Computed values

crystal; symmetry; system; functional; remark; highest Γ-point phonon frequency [1/cm]
YHfTaO₆; P4₂nm; -; MACE-MPA-0+D3(BJ) (machine-learned potential); without LO-TO splitting; 809
Mg₅CdPt₄Au₂; I4/mmm; at 15 GPa; HSE06; without LO-TO splitting; 363
Li₂AlRhO₄; P2/m; -; SevenNet-0 (machine-learned potential); without LO-TO splitting; 542
LiZrPdGa; F4̄3m; -; SOGGA; without LO-TO splitting; 406
Dy₂O₂Se; P3̄m1; -; MACE-MPA-0 (machine-learned potential); without LO-TO splitting; 415
CuVO3; Cmcm; -; HSE06; without LO-TO splitting; 1042
ordered Ba₀.₂₅Sr₀.₇₅O; Pm3̄m; at 6 GPa; PBEsol; without LO-TO splitting; 316
Al₃P₂As; Imm2; -; LDA; without LO-TO splitting; 437